Calculated properties

Task: estimate the ωB97X-D3(BJ) result for the gas-phase protolysis Si(CH3)(N(CH3)2)(NH2)2 + NH3 → Si(N(CH3)2)(NH2)3 + CH4.
Answer: Si-N distance (new bond in the first product) 1.72 Å, Si-N Mayer bond order (new bond in the first product) 1.22, Hirshfeld charge on the Si in the first product 0.47 e, H-C distance (new bond in the second product) 1.10 Å and H-C Mayer bond order (new bond in the second product) 1.00

Q: What does RPBE give for indium arsenide (InAs) (F-43m, #216) (fully relaxed (001)[110] shear deformation)?
A: The true shear stress (at 1.4% shear strain) is 0.45 GPa, the true shear stress (at 3.5% shear strain) is 1.12 GPa, the true shear stress (at 7% shear strain) is 2.20 GPa, the true shear stress (at 10.5% shear strain) is 3.22 GPa, the true shear stress (at 14% shear strain) is 4.13 GPa and the true shear stress (at 17.5% shear strain) is 4.89 GPa.

Q: What does HISS give for a pair made of a gold substitutional and oxygen at an interstitial site (Au_Si–O_i) in c-silicon (total spin moment of 0 μB in the +1 charge state and 1 μB in the 0 charge state) (remark: this method missed its lab check)?
A: The transition level above valence band (+1/0) is 0.36 eV and the transition level below conduction band (+1/0) is 1.06 eV.

Q: What does r²SCAN give for S on N's site at the threading screw (c-type) dislocation in AlN (P63mc) (Burgers vector [0001], line along [0001], lowest core structure found, one defect per 10.0 Å of line) (remark: this method missed its lab check in Si)?
A: The binding energy to the dislocation (positive if they attract, Fermi level 1.18 eV above the valence band) is 3.10 eV and the binding energy to the dislocation (positive if they attract, Fermi level 3.33 eV above the valence band) is 3.27 eV.

Q: What does r2SCAN+rVV10 give for a shorted capacitor of polar (Pca21) Hf0.5Zr0.5O2 (001) between Ti-ended TiN(111) electrodes (8 cation planes thick, ordered alloy, rock-salt TiN strained to fit the film, abrupt single-domain model, polarization counted from cubic fluorite, with 1/2 F added for each outermost cation at its top interface, polarized away from the top interface) (remark: not checked against measurements)?
A: The out-of-plane electric field in the film (negative if it opposes the polarization) is -1.5 MV/cm.

Q: What does r²SCAN give for a Zn atom (neighbours O at 1.92, 1.93, 1.99 and 2.11 Å; nearest metal Zn at 2.91 Å; 2.34 Å from the defect) at interstitial H (charge +1; as a hydroxyl; nearest metals Zn at 2.3 Å, Ga at 2.6 Å, Ga at 2.7 Å, In at 2.9 Å and Zn at 2.9 Å) in amorphous 1:1:4 indium-gallium-zinc oxide (remark: not checked against measurements; a learned potential made the glass; without the cell's charged background, about 0.2 eV higher per unit of positive charge; with the core hole its sign may differ)?
A: The initial-state Zn 1s binding-energy shift (relative to its element's mean in the defect-free film) is -0.06 eV and the initial-state Zn 1s binding-energy shift (relative to the same atom without the defect) is 0.34 eV.

Task: estimate the detailed balance with unit sticking on rev-vdW-DF2 result for AlH2(acac) adsorbed on Al/Cu-terminated θ-CuAl2(101) (acac: acetylacetonate) (remark: this method missed its lab check on binding energies).
Answer: log10 of the desorption rate constant in s⁻¹ (200 °C) 3.6, log10 of the desorption rate constant in s⁻¹ (300 °C) 6.4 and log10 of the desorption rate constant in s⁻¹ (400 °C) 8.3

Q: What does PBEsol ΔSCF on r2SCAN+rVV10 geometries give for an I atom (bonded to 3 Co of the surface) of reacted HI (split into I (on Co) and H (on Co)) on bare Co(0001) slab (adsorbate coverage of 1.19 per nm²) (remark: its lab check passed, but had no case like this; other products may be lower)?
A: The core-level I 3d5/2 binding energy (from the Fermi level, calibrated to one measured line) is 619.63 eV.

Q: What does HSE06 ΔSCF on r2SCAN+rVV10 geometries give for an O atom (in CHO2; bonded to C; accepting 2 H bonds from O) of reacted HCOOH (split into CHO2 (on Hf) and H (on O)) on hydroxylated (001) surface of monoclinic HfO2 with 7.6 bridging OH groups per nm² (adsorbate coverage of 0.95 per nm²) (remark: not checked against measurements; other products may be lower)?
A: The core-level O 1s binding-energy shift (relative to O bonded to C in gaseous HCOOH) is -1.93 eV.

Task: estimate the r2SCAN ΔSCF result for Sc on B's site in cubic BAs (F-43m) (charge 0, atom: As with 3 B at 2.10 Å and 1 Sc at 2.91 Å, 1.9 Å from the defect) (remark: such values missed their lab check; one k-point can split like atoms by about 0.3 eV).
Answer: core-level As 3d binding-energy shift (relative to the perfect crystal) -0.90 eV, initial-state part of the As 3d shift (relative to the perfect crystal) -0.84 eV and final-state (screening) part of the As 3d shift (relative to the perfect crystal) -0.06 eV

Q: What does optB88-vdW//rev-vdW-DF2 give for Si2Cl6 adsorbate on delta-Ni2Si(100) indexed with b < a < c, Ni termination, precovered with CH2CHCH2 at 1.9 nm⁻² (1.05 nm² surface supercell) (remark: the same calculation in rev-vdW-DF2 missed its lab check on clean surfaces)?
A: The adsorption energy (negative if bound) is -1.17 eV and the change in adsorption energy from the clean surface (positive if weaker) is 0.02 eV.

Q: What does HSE give for iron substituting for yttrium (Fe_Y) in cubic yttria (Ia-3, #206) (Wyckoff 8a site, 6-fold coordinated by O, mean neighbour distance 2.28 Å) (remark: less sure for a partly filled d or f shell; a charge may not be stable; the carriers may be the host's own; the host's gap may be too narrow; this method missed its lab check)?
A: The transition level above valence band (-1/-2) is 5.53 eV and the transition level below conduction band (-1/-2) is 0.12 eV.

Task: estimate the LAK on r2SCAN geometries result for an O atom (bonded to 3 In and 1 Ga at 2.08 to 2.24 Å) in amorphous In-Ga-Zn oxide (In:Ga:Zn = 3:2:1) (defect-free, quenched sample 8) (remark: such values missed their lab check; a learned potential made the glass; the sign means little, as η is near 1).
Answer: quadrupole coupling C_Q of ¹⁷O -2.23 MHz

Q: What does r2SCAN+rVV10 on rev-vdW-DF2 geometries give for an ordered monolayer of the carboxylic acid C13H23F3O2 (R-COOH → RCOO* + H*, R = 12,12,12-trifluorododecyl, H* on a surface anion) on bare anatase TiO2(101) (remark: not checked against measurements; a small difference, which magnifies errors; at one density or more, protons moved, so the layer isn't quite the equation's product)?
A: The reaction energy per added molecule (on going from 3.45 to 3.88 per nm², negative if favourable) is -2.5 eV.

Task: estimate the r²SCAN result for B1-phase GaN with Zn occupying 4.17% and Ge occupying 4.17% of cation sites (stress-free, Ga44Zn2Ge2N48 SQS supercell, one configuration) (remark: the same calculation in HSE06 missed its lab check).
Answer: calculated band gap (counting any defect levels) 0.75 eV

Q: What does HSE06 on r2SCAN geometries give for SrTiO3 in the cubic Pm-3m structure with 2.08% of the O atoms replaced by F (1.0×10²¹ cm⁻³) (periodic dopants in charge state q = 0, undoped lattice parameters from r2SCAN, w/o SOC) (remark: this method missed its lab check; forms that distort the whole host were lower)?
A: The Fermi level above the valence band edge is 3.589 eV, the optical effective mass of the electrons is 0.696 m_e and the unscreened plasma energy is 1.44 eV.

Q: What does RPBE ΔSCF on r2SCAN+rVV10 geometries give for a Ti atom (in Cl2Ti; bonded to 2 Cl, and to N of the surface) of the adsorbed product of the step TiCl3* → TiCl2* + Cl* (earlier: TiCl4 dissociates at its bond to Cl) on bare TiN (100) substrate (adsorbate coverage of 0.86 per nm²) (remark: not checked against measurements; the product may have lower forms; less sure for a transition metal in a compound)?
A: The core-level Ti 2p3/2 binding-energy shift (relative to Ti bonded to 4 Cl in gaseous TiCl4, after adding the adsorbate-free surface's work function) is -7.74 eV.

Q: What does rev-vdW-DF2//r2SCAN+rVV10 give for the reaction HfH4* → Hf vacancy + HfH4(g) at a top Hf atom (originally bonded to 6 F) on HfF4(-111) (surface unit cell of 1.78 nm²) (remark: not checked against measurements)?
A: The desorption energy of the etch product is 3.67 eV.

Task: estimate the HSE06 on r2SCAN geometries result for an O atom (bonded to 1 In and 3 Zn; 3.50 Å from the defect) at an O vacancy holding one H (charge +1; as H on metal; the missing O was bonded to 1 In and 3 Zn; nearest metals Zn at 2.1 Å, Zn at 2.2 Å, Zn at 2.4 Å, In at 2.4 Å and Zn at 3.1 Å) in amorphous indium-zinc oxide (1:5 In:Zn) (remark: such values missed their lab check; a learned potential made the glass).
Answer: quadrupole coupling C_Q of ¹⁷O 2.25 MHz

Task: estimate the optB88-vdW//rev-vdW-DF2 result for SiH3SiH2 adsorbed on Si-terminated Mo3Si(110) precovered with 3.7 N(CH3)2 per nm² (1.35 nm² cell) (remark: the same calculation in rev-vdW-DF2 missed its lab check on clean surfaces; the layer rearranges into a higher form than its reference, and a lower one may exist; an adsorbate has partly split; the search may have missed a lower arrangement of the layer).
Answer: formation energy (against SiH4(g) and H2(g)) -1.39 eV and change in adsorption energy from the clean surface (positive if weaker) 0.27 eV

Task: estimate the DD-r2SCAN result for tin substituting for hafnium (Sn_Hf) in hafnon (hafnium silicate) (total spin moment of 1 μB in the -1 charge state and 0 μB in the -2 charge state) (remark: one charge is never the lowest (negative U); such barriers missed their lab check, and real ones can be far lower).
Answer: classical capture barrier from the configuration-coordinate curves (electron capture at charge -1) 0.31 eV and Marcus capture barrier (electron capture at charge -1) 0.30 eV

Q: What does PBE0-D3(BJ) on r2SCAN+rVV10 geometries give for one H2 molecule in WO3 with an amorphous structure (remark: not checked against measurements; a learned potential made the glass; its cells are open ones, with large voids; in some cells a lower path may be missing, or the top is approximate, as no saddle converged)?
A: The barrier to permeation (highest point of the easiest path through the glass, relative to the free gas, median over 3 cells) is -0.07 eV.

Task: estimate the rev-vdW-DF2//r2SCAN+rVV10 result for the removal of one surface atom as NO(g) on cubic TaN(100), initially unterminated, after 7.8 N/nm² were exchanged for 2 O each (surface unit cell of 0.77 nm²) (remark: not checked against measurements; a rebuilt layer, which a real surface needn't reach; an upper bound; r2SCAN+rVV10's magnetism here may be an artefact; the slab may be too thin; the starting surface has a lower form).
Answer: removal energy (at the easiest site found, with any ligands taken from the surface) 8.90 eV

Task: estimate the r2SCAN on HSE06 geometries result for a pair made of a vacant boron site and hydrogen at an interstitial site (Va_B–H_i) in boron nitride (BN) (F-43m, #216) (charge -1, spin 1/2, about Cs symmetry, nucleus: B with 4 N at 1.52 to 1.58 Å, 1.52 Å from the atom with the most spin).
Answer: quadrupole coupling eQVzz/h of ¹¹B 0.48 MHz and net spin on the atom (in its Voronoi cell) -0.010 electrons